Simulation summary

Fe2Pt3Zn (P4/mmm) was studied in r²SCAN, where its elastic constant C11 equals 362 GPa, its elastic constant C12 equals 105 GPa, its elastic constant C13 equals 168 GPa, its elastic constant C33 equals 289 GPa, its elastic constant C44 equals 98.5 GPa and its elastic constant C66 equals 56.3 GPa.

Au4Mg7Sr3 (C2/m, no. 12) was studied in r²SCAN, where its ωp equals 3.97 eV, its rms Fermi velocity ⟨v_F²⟩^(1/2) equals 5.18 ×10⁵ m/s, its product of resistivity and mean free path equals 18.0 ×10⁻¹⁶ Ω m², its smallest intraband plasma frequency equals 2.98 eV, its maximum Drude plasma frequency equals 4.96 eV and its product of bulk resistivity and mean free path (ρ0λ) along the optimal axis equals 12.1 ×10⁻¹⁶ Ω m².

Within r²SCAN, LiAuCm4O8 (Cmmm, no. 65) is found to have a V/N of 13.7 Å³ per atom.

Within r²SCAN, Ga5In4Zn (C2, no. 5) is found to have an occupation n_4s per Ga atom of 1.2, an occupied Ga 4s band centre relative to EF of -5.86 eV, an occupation n_4p per Ga atom of 2.1 and an occupied Ga 4p band centre relative to EF of -3.65 eV.

Within r²SCAN+rVV10 shifted to the HSE06 gap, VBeCsTe3 (P2_1/m, no. 11) is found to have a calculated blueshift of the absorption onset from the bandgap of 0.48 eV, a photon energy at which the direct absorption coefficient reaches 10 μm⁻¹ of 1.05 eV, a direct absorption coefficient at 589 nm of 16 per μm and a limiting efficiency of a 0.5-micrometre-thick solar cell based on the direct absorption spectrum of 1.4 %.

Pt2CaSi (P6_222, no. 180) was studied in r²SCAN, where its principal component of the electric field gradient at the calcium site equals 2.83 ×10²¹ V/m², its quadrupole asymmetry parameter for calcium equals 0.53, its magnitude of CQ(Ca) equals 2.79 MHz, its highest-frequency Ca NQR line equals 0.581 MHz, its principal component of the electric field gradient at the silicon site equals -4.78 ×10²¹ V/m² and its quadrupole asymmetry parameter for silicon equals 0.59.

Within r²SCAN, PtPdNbTa (P4mm, no. 99) is found to have an elastic constant C11 of 266 GPa, an elastic constant C12 of 243 GPa, an elastic constant C13 of 169 GPa, an elastic constant C33 of 314 GPa, an elastic constant C44 of 115 GPa and an elastic constant C66 of 107 GPa.

Y2Pt8Sb (Amm2) was studied in r²SCAN, where its occupation n_4d per Y atom equals 1.9, its occupied Y 4d band centre relative to EF equals -3.15 eV, its occupation n_5d per Pt atom equals 9.0, its occupied Pt 5d band centre relative to EF equals -3.43 eV, its occupation n_5s per Sb atom equals 1.6 and its occupied Sb 5s band centre relative to EF equals -10.68 eV.

Pt3La2Ge (Fmmm, no. 69) was studied in r²SCAN, where its resistivity–mean free path product along the worst axis equals 48.6 ×10⁻¹⁶ Ω m².

Pt5Mg (Cmmm, no. 65) was studied in r²SCAN, where its principal component of the electric field gradient at the magnesium site equals 0.39 ×10²¹ V/m², its quadrupole asymmetry parameter for magnesium equals 0.01, its magnitude of CQ(Mg) equals 1.86 MHz and its highest-frequency Mg NQR line equals 0.558 MHz.

ZnCdS2 (I-42d, no. 122) was studied in r²SCAN + spin-orbit coupling, where its valence-band spin splitting equals 0.00 meV and its spin-splitting energy ΔE (CB) equals 0.00 meV.

Within r²SCAN, Ga6Cu6Mg (Immm, no. 71) is found to have an ε2 at 0.5 eV excluding the intraband (Drude) term of 132, an ε2 at 0.75 eV excluding the intraband (Drude) term of 88, an ε2 at 1 eV excluding the intraband (Drude) term of 59, an ε2 at 1.25 eV excluding the intraband (Drude) term of 42, an ε2 at 1.5 eV excluding the intraband (Drude) term of 39 and an ε2 at 2 eV excluding the intraband (Drude) term of 28.